First-principles data

triclinic Ca₇BiZr₈(BO₃)₁₆ (space group P1̄, No. 2) / PBE0 / ΔH_f: -3.0 eV atom⁻¹
monoclinic Zn₂TeO₅ (space group C2/c, No. 15) / HSE / ΔH_f: -1.2 eV atom⁻¹
Sb (space group Fm-3m), no spin / r²SCAN / ΔH_f: 0.5 eV atom⁻¹ [experiment: Sb (amorphous, IV, explosive): formation enthalpy = 2.54 kcal/mol (298 K, relative to crystalline Sb III)]
monoclinic Zn₃Mo₂O₉ (space group P2₁/m, No. 11) / r²SCAN+rVV10 / ΔH_f: -1.9 eV atom⁻¹
tetragonal LuY₇Pd₄₀Sn₈ (space group I4/mmm, No. 139), without spin polarization / r²SCAN / ΔH_f: -0.7 eV atom⁻¹
cubic Mn₃GeC (space group Pm3̄m, No. 221) / r²SCAN / ΔH_f: -0.1 eV atom⁻¹
tetragonal CsAuI₂Br (space group I4/mmm, No. 139) / r²SCAN+rVV10 / ΔH_f: -0.9 eV atom⁻¹
tetragonal AgMn₃₁N₃₂ (space group I4/mmm, No. 139) / r²SCAN / ΔH_f: -0.5 eV atom⁻¹